monoclinic K4P3I3 (Cm)
functional: PBE
remark: doubtful
hole mass (harmonic mean over directions): 2.137 m_e

orthorhombic CrO3 (Ama2)
functional: r2SCAN+D3(BJ)
remark: doubtful
hole mass (harmonic mean over directions): 2.208 m_e

inverse spinel Cd2SnO4 (Imma)
functional: PBE
remark: doubtful: the gap is so narrow that the bands may be inverted
hole mass (harmonic mean over directions): 3.517 m_e

monoclinic Si (C2/m)
functional: PBE
remark: doubtful: the gap is so narrow that the bands may be inverted
hole mass (harmonic mean over directions): 0.241 m_e
experiment: Si (diamond, Fd-3m): hole mass 0.5 m_e (298 K)

monoclinic Zn7SeSTe5 (Cm)
functional: SCAN
hole mass (harmonic mean over directions): 0.232 m_e

Li2TiMoO6 (R3)
functional: AM05
hole mass (harmonic mean over directions): 1.964 m_e

rhombohedral InAlO3 (R3c)
functional: LDA
hole mass (harmonic mean over directions): 2.628 m_e

tetragonal Ba2ZrTiO6 (P4/mmm), -2% biaxial strain in the (110) plane
functional: PBEsol
remark: doubtful
hole mass (harmonic mean over directions): 1.277 m_e